Formula	Case	Functional	Imaginary-mode frequency νi (magnitude) [cm-1]
second transition state in the aqueous cleavage of the Hf-O bond of Hf(OH)3-OTi(OH)3 (a cluster model of doped or mixed HfO2) by HF with H3O⁺	3 further explicit waters, etchant at 1 mol/L, its parts already together, a path on which the metal first binds the new group; at this point: 2 H transfers	B3LYP-D4/C-PCM	579